DFT results

We ran HSE06 on r²SCAN geometries on a Ga atom (bonded to 4 O; to 5 O without the defect; 2.06 Å from the defect) at an O vacancy (charge +2; the missing O was bonded to 1 In, 1 Ga and 2 Zn; nearest metals Zn at 1.9 Å, Ga at 2.1 Å, Zn at 2.5 Å, In at 3.0 Å and Ga at 3.1 Å) in amorphous InGaZnO4 (remark: such values missed their lab check; a learned potential made the glass) and found that its quadrupole coupling C_Q of ⁷¹Ga is 33.3 MHz.